DFT results

We ran r2SCAN+rVV10 on the band of the Si-O stretch of O bonded to Ga and Si (one mode per cell) at the reacting site after the step O-SiMe3* + GaMe3 → O-GaMe2* + SiMe4 (earlier: SiMe3(NMe2) binds at O-H and loses NMe2 as HNMe2) on α-cristobalite SiO2(101) with 4.9 single silanols per nm² (1.6 nm² cell) (remark: not checked against measurements; the product may have lower forms) and found that its IR intensity per cell with the field normal to the surface is 190 km/mol.
When the band of the Ge-H stretch of GeH2 bonded to C and Si (the lower in wavenumber of 2 such; one mode per cell) at the reacting site after the step GeH3CH3(g) → GeH2CH3* + H* (at the two atoms of one dimer (bare Si and bare Si)) on clean Si(001)-2×1 (2.4 nm² cell) is calculated with r2SCAN+rVV10 (remark: not checked against measurements; the product may have lower forms), the IR intensity per cell with the field normal to the surface is 0.6 km/mol.